DFT results

Crystal	Space group	Theory	Remark	net magnetic moment μ [μ_B/atom]
Sm₂RhZn	Fm-3m, #225	PBE	4f moments left out	0.0
KAlSi₃O₈	P3, #143	r2SCAN	-	0.0
Tl₂HgI₄	Fd-3m, #227	r2SCAN+rVV10	-	0.0
Mn₂RuBr₇	C2/m, #12	r2SCAN	-	0.0
calcium hexaboride (CaB₆)	Pm-3m, #221	r2SCAN	-	0.0
CsAuO	Pnma, #62	r2SCAN+rVV10	-	0.0
cesium magnesium tribromide (CsMgBr₃)	P6₃/mmc, #194	r2SCAN	-	0.0
BaThAs₂	P6₃/mmc, #194	r2SCAN+rVV10	-	0.0
cesium perchlorate (CsClO₄)	P4/nbm, #125	r2SCAN	-	0.0
Rb₂TlInH₄	Pmc2₁, #26	HSE06	-	0.0
TaBe2B6	P63/mmc	r2SCAN	-	0.0
TaOs2Be	Fm-3m	PBE	-	0.0
Sc₅As₃P	Cmcm, #63	r2SCAN	-	0.0
BiAu₃I₆	R-3, #148	r2SCAN+rVV10	-	0.0
Ta₂VC₂	R-3m, #166	r2SCAN+rVV10	-	0.0
tantalum monochloride (TaCl)	P6₃/m, #176	r2SCAN+rVV10	-	0.0